First-principles data

| Formula | Space group | System | Theory | Remark | Vacuum work function [eV] |
|---|---|---|---|---|---|
| Ti4MnRh3 | No. 123 | (110) surface plane, 10.5 Å thin film | r2SCAN meta-GGA | - | 4.40 |
| RhNiSi4 | No. 166 | (11-20) surface plane, 3.9 Å thin film | r2SCAN meta-GGA | - | 4.64 |
| W2Fe3P | No. 194 | (10-10) surface plane, 4.1 Å thin film | r2SCAN meta-GGA | - | 4.83 |
| ScZr8 | No. 191 | (10-10) surface plane, 14.9 Å thin film | DFT-LDA | - | 3.75 |
| Au3Sn2 | No. 43 | (100) surface plane, 8.6 Å thin film | OFR2 | - | 4.42 |
| Sc5RhAu4 | No. 123 | (110) surface plane, 9.4 Å thin film | HSE06 hybrid DFT | - | 3.73 |
| Sc4Rh2Ga | R-3m | (0001) surface, 7.3 Å film | DFT (PBEsol) | - | 2.89 |
| ScCoPtGa | No. 216 | (110) surface plane, 4.3 Å thin film | r2SCAN meta-GGA | doubtful | 3.68 |
| NbW | - | (111)-oriented film, roughly 7 angstroms thick | DFT (PBEsol) | - | 3.48 |
| Ru2O5 | No. 12 | (100) surface plane, 7.7 Å thin film | BEEF-vdW | - | 6.06 |
| Ti2TaNi2Al5 | No. 127 | (101) surface plane, 3.6 Å thin film | r2SCAN meta-GGA | - | 4.06 |
| Mg2LaAs2 | No. 164 | (11-20) surface plane, 10.9 Å thin film | DFT (PBEsol) | - | 3.08 |